tetragonal Zn₄AsNBr₂ (space group I-4)
functional: r2SCAN meta-GGA
electron effective mass in the ab plane: 0.18 m0
m_e* along c: 0.19 m0

Ag2Be2F7 (space group C2/m)
functional: r2SCAN meta-GGA
hole effective mass along the b axis: 3.1 m0
hole effective mass m_h* at 2° from the (100) normal: 43 m0

triclinic Cu₂Cs₂Sb₂Se₅ (space group P-1)
functional: r2SCAN+rVV10
single-crystal elastic constant C44: 11.3 GPa
single-crystal elastic constant C55: 10.3 GPa
single-crystal elastic constant C66: 7.8 GPa
single-crystal elastic constant C14: -2.4 GPa
single-crystal elastic constant C15: -0.8 GPa
single-crystal elastic constant C16: -4.3 GPa

monoclinic Ba₂TeSe₄ (space group P2₁/m)
functional: r2SCAN+rVV10
average partial charge on barium by Bader partitioning: 1.46 e
average partial charge on tellurium by Bader partitioning: 0.66 e
average partial charge on selenium by Bader partitioning: -0.89 e

tetragonal PtRh₆Fe (space group P4/mmm)
functional: r2SCAN meta-GGA
B_0: 262 GPa

hexagonal BiSc₂P (space group P6₃/mmc)
functional: r2SCAN meta-GGA
atomic volume: 23 Å^3/atom

tetragonal Mn2NiGa (space group I-4m2)
functional: r2SCAN meta-GGA
size of the Ga NMR quadrupolar coupling C_Q: 1.29 MHz
highest nuclear quadrupole resonance frequency of gallium: 0.646 MHz

tetragonal AlRa₃O₅ (space group I4/mcm)
functional: r2SCAN meta-GGA
net spin moment: 0.1 μB per atom

orthorhombic Sn₃S (space group Pmm2)
functional: r2SCAN+rVV10
ε_2 at 3 eV excluding the intraband (Drude) term: 15
ε_2 at 5 eV excluding the intraband (Drude) term: 5.7

Rb2Cu2ThSe4 (space group C2/m)
functional: HSE06 hybrid DFT
calculated E_g^dir: 1.60 eV
calculated E_g^SOC: 1.58 eV
calculated direct band gap with SOC: 1.58 eV

BaMn3Ti18O38 (space group P-1)
functional: r2SCAN+U
single-crystal elastic constant C24: 1.9 GPa
single-crystal elastic constant C25: -9.1 GPa
single-crystal elastic constant C26: -12.1 GPa
single-crystal elastic constant C34: -10.9 GPa
single-crystal elastic constant C35: -4.6 GPa
single-crystal elastic constant C36: -9.7 GPa

orthorhombic AuPdSc (space group Cmcm)
functional: r2SCAN meta-GGA
average partial charge on scandium by Bader partitioning: 1.70 e
average partial charge on palladium by Bader partitioning: -0.54 e
average partial charge on gold by Bader partitioning: -1.16 e

tetragonal RuTaLa (space group P4/nmm)
functional: r2SCAN meta-GGA
lightness (L*): 78
a* value: -1
b* value: 3
CIE 1976 a,b chroma: 3

monoclinic Bi₄PbS₇ (space group Cm)
functional: r2SCAN+rVV10
average partial charge on lead by Bader partitioning: 1.10 e
average partial charge on bismuth by Bader partitioning: 1.38 e
average partial charge on sulfur by Bader partitioning: -0.94 e

tetragonal GaRu₄Ti₅ (space group P4/mmm)
functional: r2SCAN meta-GGA
unscreened plasma frequency: 2.84 eV
rms electron group velocity at E_F: 3.30 ×10⁵ m/s
electrical resistivity times electron MFP: 21.9 ×10⁻¹⁶ Ω m²
lowest free-carrier plasma energy: 1.96 eV
maximum plasma frequency: 3.19 eV
ρλ along the most favorable axis: 17.6 ×10⁻¹⁶ Ω m²

Cu(NO3)2 (space group Pmn21)
functional: r2SCAN meta-GGA
B/G: 1.50
compressional wave velocity: 3.47 km s⁻¹
speed of sound (transverse waves): 2.06 km s⁻¹
mean sound velocity v_m: 2.28 km s⁻¹
T_Debye: 288 K
κ_L,min: 0.76 W m-1 K-1

orthorhombic La₉B₃C₆Br₅ (space group Pmmn)
functional: r2SCAN meta-GGA
E_form: -1.1 eV per atom

monoclinic NiY₄TeSe₂ (space group P2/m)
functional: r2SCAN+rVV10
5p orbital population per Te atom (occupied states): 4.5
centre of gravity of the occupied Te 5p states with respect to the Fermi energy: -4.25 eV
4p orbital population per Se atom (occupied states): 4.7
centre of gravity of the occupied Se 4p states with respect to the Fermi energy: -4.47 eV

rhombohedral B₆C (space group R-3m)
functional: r2SCAN meta-GGA
B/G: 1.30
compressional wave velocity: 13.8 km s⁻¹
speed of sound (transverse waves): 8.50 km s⁻¹
mean sound velocity v_m: 9.38 km s⁻¹
T_Debye: 1411 K
κ_L,min: 4.4 W m-1 K-1

FePt12Cu3 (space group P4/mmm)
functional: r2SCAN meta-GGA
unscreened plasma frequency: 4.92 eV
rms electron group velocity at E_F: 3.89 ×10⁵ m/s
electrical resistivity times electron MFP: 9.30 ×10⁻¹⁶ Ω m²
lowest free-carrier plasma energy: 4.63 eV
maximum plasma frequency: 5.05 eV
ρλ along the most favorable axis: 8.68 ×10⁻¹⁶ Ω m²

rhombohedral Al₃KCs₂F₁₂ (space group R-3m)
functional: r2SCAN shifted to the HSE06 gap
direct optical absorption onset E_onset at 1 μm⁻¹: 9.57 eV
calculated excess of the optical onset over the energy gap: 0.16 eV
direct optical absorption onset E_onset at 10 μm⁻¹: 10.64 eV
absorption coefficient at 589 nm from direct transitions: 0.00 per μm
photovoltaic efficiency limit of a 0.5 μm film from direct optical transitions: 0.0 %

orthorhombic CrMn₂NaF₈ (space group Cmmm)
functional: r2SCAN + spin-orbit coupling
local orbital moment on Cr for spin quantisation along the c axis: -0.027 Bohr magnetons
m_orb(Cr) for M ∥ b: -0.026 Bohr magnetons

monoclinic Bi₁₄O₃₆Se₅ (space group C2)
functional: HSE06 hybrid DFT
calculated E_g^dir: 3.86 eV
calculated E_g^SOC: 3.44 eV
calculated direct band gap with SOC: 3.44 eV

rhombohedral Rh₃Pu₂Si (space group R-3m)
functional: r2SCAN meta-GGA
orbital-resolved DOS at E_F for Pu 6d (eV⁻¹ per Pu atom): 0.30
orbital-resolved DOS at E_F for Pu 5f (eV⁻¹ per Pu atom): 1.16
orbital-resolved DOS at E_F for Rh 4d (eV⁻¹ per Rh atom): 0.31
orbital-resolved DOS at E_F for Si 3p (eV⁻¹ per Si atom): 0.32